Simulation summary

## 4H-carborundum, fluorine at an interstitial site neighboring a substitutional chlorine impurity at the carbon site, 4H polytype, charge +1, spin 1/2, on the hexagonal site of C, about C1 symmetry, nucleus: Si with 4 C at 1.87 to 1.90 Å, 3.15 Å from the atom with the most spin
DD-PBE0 on HSE06 geometries results
remark: the isotropic part lacks core polarization
²⁹Si Fermi contact term: -25.1 MHz
A_dip(²⁹Si) (A∥ = A_iso + 2A_dip): -1.21 MHz

## hydroxylated α-Al2O3(0001), with 15.3 bridging OH per nm², reaction O-AlMeCl* + N2O → O-AlCl(OMe)* + N2 (oxidant's insertion; following O-H* + AlMe2Cl → O-AlMeCl* + CH4; the grafted Al is bonded to one O and two OH of the surface), 1.37 nm² cell
transition-state theory on r2SCAN+rVV10 results
remark: not checked against measurements
log_10 r for barrier crossing from the gas phase (r in s⁻¹ per unoccupied site, p = 1 Torr, T = 100 °C): -14.5
log_10 r for barrier crossing from the gas phase (r in s⁻¹ per unoccupied site, p = 1 Torr, T = 200 °C): -11.0
log_10 r for barrier crossing from the gas phase (r in s⁻¹ per unoccupied site, p = 1 Torr, T = 300 °C): -8.7
log_10 r for barrier crossing from the gas phase (r in s⁻¹ per unoccupied site, p = 1 Torr, T = 400 °C): -7.1
log10(k/s⁻¹) from the adsorbed state at 100 °C: -9.5
log10(k/s⁻¹) from the adsorbed state at 200 °C: -5.0